Relaxed structures from a DFT study of Rh2Si (Pnma); Co2Si-type structure, axes b < a < c, in shear on (010) along [100]

They can include metastable forms, forms that only their symmetry keeps from distorting, and reference structures, such as a clean host or a free molecule. Many lattices were held, and may come from another functional.

The crystal (Rh2Si), relaxed in r2SCAN with its shear strain held at 1.4% and its other strains free:
{"group": "P2_1/c", "cell": {"a": 3.923, "b": 7.359, "c": 5.464, "beta": 90.8}, "sites": [["Rh", "4e", 0.2502, 0.5698, 0.8416], ["Rh", "4e", 0.2503, 0.1957, 0.9733], ["Si", "4e", 0.2498, 0.6066, 0.2762]]}

The crystal (Rh2Si), relaxed in r2SCAN with its shear strain held at 3.5% and its other strains free:
{"group": "P2_1/c", "cell": {"a": 3.933, "b": 7.355, "c": 5.459, "beta": 92.0}, "sites": [["Rh", "4e", 0.2504, 0.57, 0.3415], ["Rh", "4e", 0.2511, 0.1959, 0.4736], ["Si", "4e", 0.2493, 0.6061, 0.7763]]}

The crystal (Rh2Si), relaxed in r2SCAN with its shear strain held at 7% and its other strains free:
{"group": "P2_1/c", "cell": {"a": 3.968, "b": 7.347, "c": 5.441, "beta": 93.97}, "sites": [["Rh", "4e", 0.2508, 0.5707, 0.3409], ["Rh", "4e", 0.2518, 0.1967, 0.4749], ["Si", "4e", 0.2488, 0.6044, 0.7771]]}

The crystal (Rh2Si), relaxed in r2SCAN with its shear strain held at 10.5% and its other strains free:
{"group": "P2_1/c", "cell": {"a": 4.025, "b": 7.335, "c": 5.407, "beta": 95.87}, "sites": [["Rh", "4e", 0.251, 0.1983, 0.9781], ["Rh", "4e", 0.252, 0.5721, 0.8397], ["Si", "4e", 0.2483, 0.6013, 0.2786]]}

The crystal (Rh2Si), relaxed in r2SCAN with its shear strain held at 17.5% and its other strains free:
{"group": "P2_1/c", "cell": {"a": 4.204, "b": 7.179, "c": 5.382, "beta": 99.39}, "sites": [["Rh", "4e", 0.2365, 0.203, 0.495], ["Rh", "4e", 0.2595, 0.5783, 0.3373], ["Si", "4e", 0.2518, 0.5873, 0.7801]]}

The crystal (Rh2Si), relaxed in r2SCAN with its shear strain held at 12.25% and its other strains free:
{"group": "P2_1/c", "cell": {"a": 4.06, "b": 7.317, "c": 5.394, "beta": 96.79}, "sites": [["Rh", "4e", 0.2487, 0.199, 0.4813], ["Rh", "4e", 0.2533, 0.5732, 0.3393], ["Si", "4e", 0.2482, 0.5989, 0.7798]]}

The crystal (Rh2Si), relaxed in r2SCAN with its shear strain held at 15.75% and its other strains free:
{"group": "P2_1/c", "cell": {"a": 4.152, "b": 7.233, "c": 5.382, "beta": 98.55}, "sites": [["Rh", "4e", 0.2406, 0.2014, 0.4904], ["Rh", "4e", 0.2577, 0.5766, 0.3379], ["Si", "4e", 0.25, 0.5915, 0.7802]]}

The crystal (Rh2Si), relaxed in r2SCAN with its shear strain held at 14% and its other strains free:
{"group": "P2_1/c", "cell": {"a": 4.103, "b": 7.286, "c": 5.384, "beta": 97.69}, "sites": [["Rh", "4e", 0.2459, 0.1999, 0.485], ["Rh", "4e", 0.2549, 0.5746, 0.3387], ["Si", "4e", 0.2485, 0.5959, 0.7802]]}

The crystal (Rh2Si), relaxed in PBEsol with its shear strain held at 1.4% and its other strains free:
{"group": "P2_1/c", "cell": {"a": 3.925, "b": 7.399, "c": 5.357, "beta": 90.8}, "sites": [["Rh", "4e", 0.2501, 0.2009, 0.9736], ["Rh", "4e", 0.2505, 0.5697, 0.838], ["Si", "4e", 0.2496, 0.6047, 0.2833]]}

The crystal (Rh2Si), relaxed in PBEsol with its shear strain held at 3.5% and its other strains free:
{"group": "P2_1/c", "cell": {"a": 3.935, "b": 7.396, "c": 5.353, "beta": 92.0}, "sites": [["Rh", "4e", 0.25, 0.201, 0.9741], ["Rh", "4e", 0.2514, 0.5699, 0.8378], ["Si", "4e", 0.2487, 0.6043, 0.2834]]}

The crystal (Rh2Si), relaxed in PBEsol with its shear strain held at 7% and its other strains free:
{"group": "P2_1/c", "cell": {"a": 3.968, "b": 7.388, "c": 5.335, "beta": 93.97}, "sites": [["Rh", "4e", 0.2496, 0.2018, 0.4758], ["Rh", "4e", 0.2529, 0.5706, 0.337], ["Si", "4e", 0.2476, 0.6027, 0.7844]]}

The crystal (Rh2Si), relaxed in PBEsol with its shear strain held at 10.5% and its other strains free:
{"group": "P2_1/c", "cell": {"a": 4.022, "b": 7.367, "c": 5.311, "beta": 95.88}, "sites": [["Rh", "4e", 0.2479, 0.203, 0.4794], ["Rh", "4e", 0.2551, 0.5718, 0.3355], ["Si", "4e", 0.2465, 0.6, 0.7854]]}

The crystal (Rh2Si), relaxed in PBEsol with its shear strain held at 14% and its other strains free:
{"group": "P2_1/c", "cell": {"a": 4.097, "b": 7.293, "c": 5.308, "beta": 97.7}, "sites": [["Rh", "4e", 0.2411, 0.205, 0.9859], ["Rh", "4e", 0.261, 0.574, 0.8317], ["Si", "4e", 0.2471, 0.5946, 0.2843]]}

The crystal (Rh2Si), relaxed in PBEsol with its shear strain held at 12.25% and its other strains free:
{"group": "P2_1/c", "cell": {"a": 4.056, "b": 7.339, "c": 5.307, "beta": 96.8}, "sites": [["Rh", "4e", 0.2427, 0.0727, 0.6659], ["Rh", "4e", 0.2546, 0.7037, 0.5178], ["Si", "4e", 0.2533, 0.0978, 0.2147]]}

The crystal (Rh2Si), relaxed in PBEsol with its shear strain held at 17.5% and its other strains free:
{"group": "P2_1/c", "cell": {"a": 4.201, "b": 7.156, "c": 5.314, "beta": 99.4}, "sites": [["Rh", "4e", 0.2286, 0.2103, 0.4928], ["Rh", "4e", 0.2737, 0.5771, 0.3229], ["Si", "4e", 0.2447, 0.5866, 0.7796]]}

The crystal (Rh2Si), relaxed in PBEsol with its shear strain held at 15.75% and its other strains free:
{"group": "P2_1/c", "cell": {"a": 4.147, "b": 7.224, "c": 5.314, "beta": 98.57}, "sites": [["Rh", "4e", 0.2348, 0.2074, 0.9898], ["Rh", "4e", 0.2675, 0.5755, 0.8272], ["Si", "4e", 0.2466, 0.5905, 0.282]]}

The crystal (Rh2Si), relaxed in PBEsol with its shear strain held at 14.87% and its other strains free:
{"group": "P2_1/c", "cell": {"a": 4.121, "b": 7.259, "c": 5.311, "beta": 98.14}, "sites": [["Rh", "4e", 0.2381, 0.2061, 0.488], ["Rh", "4e", 0.2642, 0.5748, 0.3295], ["Si", "4e", 0.2471, 0.5925, 0.7831]]}

The crystal (Rh2Si), relaxed in PBEsol with its shear strain held at 13.43% and its other strains free:
{"group": "P2_1/c", "cell": {"a": 4.082, "b": 7.311, "c": 5.306, "beta": 97.42}, "sites": [["Rh", "4e", 0.2429, 0.2046, 0.9846], ["Rh", "4e", 0.2596, 0.5735, 0.8324], ["Si", "4e", 0.2468, 0.5958, 0.2847]]}

The crystal (Rh2Si), relaxed in RPBE with its shear strain held at 1.4% and its other strains free:
{"group": "P2_1/c", "cell": {"a": 3.976, "b": 7.447, "c": 5.531, "beta": 90.8}, "sites": [["Rh", "4e", 0.2502, 0.5703, 0.8418], ["Rh", "4e", 0.2503, 0.1955, 0.9742], ["Si", "4e", 0.2498, 0.6061, 0.2764]]}

The crystal (Rh2Si), relaxed in RPBE with its shear strain held at 3.5% and its other strains free:
{"group": "P2_1/c", "cell": {"a": 3.986, "b": 7.444, "c": 5.527, "beta": 92.0}, "sites": [["Rh", "4e", 0.2504, 0.5705, 0.3416], ["Rh", "4e", 0.2511, 0.1957, 0.4745], ["Si", "4e", 0.2491, 0.6058, 0.7764]]}

The crystal (Rh2Si), relaxed in RPBE with its shear strain held at 7% and its other strains free:
{"group": "P2_1/c", "cell": {"a": 4.022, "b": 7.435, "c": 5.508, "beta": 93.97}, "sites": [["Rh", "4e", 0.2508, 0.5711, 0.3411], ["Rh", "4e", 0.2518, 0.1965, 0.4758], ["Si", "4e", 0.2485, 0.6041, 0.7772]]}

The crystal (Rh2Si), relaxed in RPBE with its shear strain held at 10.5% and its other strains free:
{"group": "P2_1/c", "cell": {"a": 4.078, "b": 7.424, "c": 5.475, "beta": 95.87}, "sites": [["Rh", "4e", 0.2515, 0.1979, 0.9787], ["Rh", "4e", 0.2517, 0.5723, 0.84], ["Si", "4e", 0.248, 0.6013, 0.2786]]}

The crystal (Rh2Si), relaxed in RPBE with its shear strain held at 17.5% and its other strains free:
{"group": "P2_1/c", "cell": {"a": 4.256, "b": 7.27, "c": 5.452, "beta": 99.41}, "sites": [["Rh", "4e", 0.2383, 0.2026, 0.4938], ["Rh", "4e", 0.2591, 0.5782, 0.3367], ["Si", "4e", 0.2513, 0.5881, 0.7789]]}

The crystal (Rh2Si), relaxed in RPBE with its shear strain held at 12.25% and its other strains free:
{"group": "P2_1/c", "cell": {"a": 4.115, "b": 7.404, "c": 5.463, "beta": 96.8}, "sites": [["Rh", "4e", 0.2496, 0.1987, 0.9817], ["Rh", "4e", 0.2527, 0.5734, 0.8395], ["Si", "4e", 0.2482, 0.5988, 0.2795]]}

The crystal (Rh2Si), relaxed in RPBE with its shear strain held at 15.75% and its other strains free:
{"group": "P2_1/c", "cell": {"a": 4.203, "b": 7.331, "c": 5.449, "beta": 98.57}, "sites": [["Rh", "4e", 0.2423, 0.2008, 0.49], ["Rh", "4e", 0.2565, 0.5764, 0.3385], ["Si", "4e", 0.2495, 0.5921, 0.7805]]}

The crystal (Rh2Si), relaxed in RPBE with its shear strain held at 14% and its other strains free:
{"group": "P2_1/c", "cell": {"a": 4.156, "b": 7.374, "c": 5.455, "beta": 97.69}, "sites": [["Rh", "4e", 0.247, 0.1995, 0.4851], ["Rh", "4e", 0.2542, 0.5747, 0.3389], ["Si", "4e", 0.2485, 0.596, 0.7798]]}
